{"formula": "ordered In0.5GaAl0.5O3", "sg": "Pna2_1, no. 33", "xc": "r2SCAN+rVV10", "CBM effective mass [m_e]": 0.29}
{"formula": "LaMoO4Cl", "sg": "Pc, no. 7", "xc": "HSE06", "calculated Eg [eV]": 4.14}
{"formula": "BiNi2O6", "sg": "P-31m, no. 162", "xc": "r2SCANh", "net magnetic moment μ [μ_B/atom]": 0.00}
{"formula": "Sn3GeO8", "sg": "P21/c", "xc": "r2SCAN", "net magnetic moment μ [μ_B/atom]": 0.00}
{"formula": "Sc4Zr9S24(0001) slab", "sg": "P-31m, no. 162", "xc": "r2SCAN+rVV10", "surface energy [J m⁻²]": 0.31}
{"formula": "Ac3Si6N11", "sg": "Pmmn, no. 59", "xc": "HSE06", "calculated smallest valence-to-conduction band separation at the same k-point [eV]": 4.36, "calculated band-gap energy (incl. SOC) [eV]": 4.06}
{"formula": "Hf8ON2(001) slab", "sg": "C2/m, no. 12", "xc": "RPBE", "RPBE-calculated hydrogen adsorption energy ΔE_H* [eV]": -1.22}
{"formula": "Be11PtSe12(110) slab", "sg": "Fdd2, no. 43", "xc": "r2SCAN", "ionization potential (IP) [eV]": 5.60}
{"formula": "YTaN2", "sg": "P6_3/mmc, no. 194", "xc": "r2SCANh", "calculated density [g/cm^3]": 10.32, "energy relative to the most stable decomposition products [meV per atom]": 28}
{"formula": "LaPdGa", "sg": "Pnma", "xc": "r2SCAN", "formation enthalpy [eV atom⁻¹]": -0.89}
{"formula": "TlPa3O8", "sg": "P-3m1, no. 164", "xc": "HSE06", "calculated Eg [eV]": 2.82}
{"formula": "Cs2KCa2F7", "sg": "I4/mmm, no. 139", "xc": "r2SCAN+rVV10", "calculated density [g/cm^3]": 3.74, "energy relative to the most stable decomposition products [meV per atom]": 36, "cohesive energy Ec [eV atom⁻¹]": 4.71}
{"formula": "Sr2Bi2O7", "sg": "Imma, no. 74", "xc": "r2SCAN", "formation enthalpy [eV atom⁻¹]": -1.88}
{"formula": "BiAsSe3", "sg": "C2/m, no. 12", "xc": "r2SCAN+D4", "net magnetic moment μ [μ_B/atom]": 0.00}
{"formula": "Sr2CuRuO6", "sg": "P2_1/m, no. 11", "xc": "r2SCAN", "maximum on-site magnetic moment [Bohr magnetons]": 1.33, "spontaneous magnetization [T]": 0.00, "magnetic energy difference ΔE = E_other − EFM (lowest-energy other order) [meV per magnetic atom]": -73}
{"formula": "La2Pd4Ga3", "sg": "Cmce", "xc": "r2SCAN", "net magnetic moment μ [μ_B/atom]": 0.00}
{"formula": "CsPt4Ge3", "sg": "Cmcm", "case": "(010) surface", "xc": "r2SCAN", "electron work function [eV]": 1.61}
{"formula": "ordered Ba0.5Ca0.5CO3", "sg": "P321, no. 150", "xc": "r2SCAN", "net magnetic moment μ [μ_B/atom]": 0.00}
{"formula": "Al4As6O21", "sg": "P-62c, no. 190", "xc": "r2SCAN", "bulk modulus [GPa]": 45}
{"formula": "Cd5Be2O7", "sg": "C2, no. 5", "xc": "r2SCAN", "hydrogenic donor ionization energy ED [meV]": 26.3, "hydrogenic donor radius [Å]": 25.0, "static relative permittivity εr screening a point charge": 10.9}
{"formula": "Mo13N18", "sg": "P-62m", "case": "(0001) surface, slab: large", "xc": "learned potential, on a structure that it relaxed and DFT didn't", "machine-learning force field (MLFF) adsorption energy ΔE_ads of F at a geometry relaxed only with the MLFF [eV]": 1.12}
{"formula": "Pd4AgHg3", "sg": "P4/mmm, no. 123", "xc": "r2SCAN", "calculated density [g/cm^3]": 13.78, "energy relative to the most stable decomposition products [meV per atom]": -6, "cohesive energy Ec [eV atom⁻¹]": 2.80, "density of states at the Fermi level [per eV per atom]": 0.26}
{"formula": "BiInO2F2", "sg": "P2/c", "xc": "r2SCAN+rVV10", "net magnetic moment μ [μ_B/atom]": 0.00}
{"formula": "Li3Ga3As4O12", "sg": "P2_12_12, no. 18", "xc": "r2SCAN", "formation enthalpy [eV atom⁻¹]": -1.77}
{"formula": "LaCeO2", "sg": "P-4m2, no. 115", "xc": "r2SCAN", "volume [Å³/atom]": 21.6}
{"formula": "AlSi2B4O5N4(OH)", "sg": "P1, no. 1", "xc": "G0W0 with the Bethe-Salpeter equation (from r2SCAN)", "energy of the lowest-lying direct excitonic state at the G₀W₀+BSE level [eV]": 5.81, "calculated electron–hole binding energy counted in the optical gap E_opt [eV]": 1.18}
{"formula": "CaMg9Si10As20", "sg": "I-4", "xc": "r2SCAN", "volume [Å³/atom]": 23.7}
{"formula": "Ba2ZrWO6", "sg": "Fm-3m", "xc": "r2SCAN", "formation enthalpy [eV atom⁻¹]": -3.08}
{"formula": "Ga2Sb4O9", "sg": "P-42_1c, no. 114", "xc": "G0W0 with spin-orbit coupling", "calculated Eg [eV]": 2.84}
{"formula": "ordered KMgAs0.5P0.5", "sg": "Pmna, no. 53", "xc": "HSE06", "formation enthalpy [eV atom⁻¹]": -0.76}
{"formula": "Rb2Co3Ga13", "sg": "Pmma, no. 51", "xc": "r2SCAN", "calculated Eg [eV]": 0.00}
{"formula": "Tl6AgBa14F46", "sg": "P-3, no. 147", "xc": "r2SCAN", "formation enthalpy [eV atom⁻¹]": -3.36}